Calculated properties

Ca2P2S6 (P21/c)
functional: r2SCAN with spin–orbit coupling
band gap Eg including spin-orbit coupling (r2SCAN): 3.52 eV

As6Ca3Ce2Ti (C2/m)
functional: r2SCAN with spin–orbit coupling
band gap Eg including spin-orbit coupling (r2SCAN): 0.42 eV

ordered Mg0.5Zn0.5Se (Pmn2_1)
functional: r2SCAN with spin–orbit coupling
band gap Eg including spin-orbit coupling (r2SCAN): 2.45 eV

calciborite (CaB2O4) (Pccn)
functional: r2SCAN with spin–orbit coupling
band gap Eg including spin-orbit coupling (r2SCAN): 6.69 eV